formula & space group & theory & result \\
\hline
Y₃Ga₂Ge₃ & I4cm, No. 108 & r2SCAN meta-GGA & volume 21.1 A^3/atom \\
ThRe₄Si₂ & Pnnm, No. 58 & r2SCAN meta-GGA & ΔHf -0.54 eV atom⁻¹ \\
TiV6Mn2 & C2/m & r2SCAN meta-GGA & volume-specific absorption cross-section σ_abs/V of a small sphere in H₂O (400–700 nm) 9.0 μm²/μm³; volume-specific absorption cross-section σ_abs/V of a small sphere in H₂O (700–1350 nm) 3.9 μm²/μm³ \\
Gd₂Co₂Br & P6̄m2, No. 187 & r2SCAN meta-GGA & Gd 5d partial density of states at the Fermi level per eV per Gd atom 1.01; Gd 4f partial density of states at the Fermi level per eV per Gd atom 0.026; Co 3d partial density of states at the Fermi level per eV per Co atom 1.43; Br 4p partial density of states at the Fermi level per eV per Br atom 0.064 \\
Mg4IrPd3 & P4/mmm & r2SCAN meta-GGA & average net Bader charge per Mg atom 1.59 e; average net Bader charge per Ir atom -1.93 e; average net Bader charge per Pd atom -1.48 e \\
Cs2KTmF6 & Fm-3m & r2SCAN meta-GGA & closest Tm–F contact distance 2.12 Å; closest K–F contact distance 2.56 Å; closest Cs–F contact distance 3.32 Å \\
Ho₅O₄(TeO₃)₂Cl₃ & C2/m, No. 12 & r2SCAN meta-GGA & b-axis hole mass mh,b 0.75 m0; effective mass of holes normal to the (100) plane 16 m0 \\
PtVTe₄ & C2/m, No. 12 & r²SCAN+rVV10 & per-atom electron population of the occupied Pt(5d) states 8.9; Pt 5d-band center vs. EF (occupied states) -4.02 eV; per-atom electron population of the occupied V(3d) states 3.8; V 3d-band center vs. EF (occupied states) -1.49 eV; per-atom electron population of the occupied Te(5s) states 1.9; Te 5s-band center vs. EF (occupied states) -11.31 eV \\
Sr₂Pt₄Ga₃Si & P4̄m2, No. 115 & r2SCAN meta-GGA & ΔHf -0.93 eV atom⁻¹ \\
Rh2TeSeBr2 & Cm & r²SCAN+rVV10 & closest Rh–Se contact distance 2.44 Å; closest Rh–Te contact distance 2.55 Å; closest Rh–Br contact distance 2.59 Å \\
Ba₂P₆O₁₇ & P2₁, No. 4 & r2SCAN meta-GGA & dE_g/dP 75.3 meV/GPa; calculated volume deformation potential of the band gap aV -2.43 eV; calculated logarithmic volume derivative of the minimum direct bandgap -2.43 eV; bulk modulus −V(∂P/∂V) 32.3 GPa \\
Pd₆Pt₃Al & P2₁/m, No. 11 & r2SCAN meta-GGA & ΔHf -0.28 eV atom⁻¹ \\